Computed values

- yttrium aluminum garnet (Y3Al5O12), Nb substitutional on Al (Nb_Al), on the 16a site with 6 O neighbours at a mean 1.92 Å: r²SCAN distance from the Nb atom to its nearest neighbour, O (charge +1) 2.00 Å, displacement of the Nb atom from the lattice site (charge +1) 0.00 Å, distance from the Nb atom to its nearest neighbour, O (charge 0) 2.10 Å, displacement of the Nb atom from the lattice site (charge 0) 0.00 Å, distance from the Nb atom to its nearest neighbour, O (charge -1) 2.16 Å, displacement of the Nb atom from the lattice site (charge -1) 0.15 Å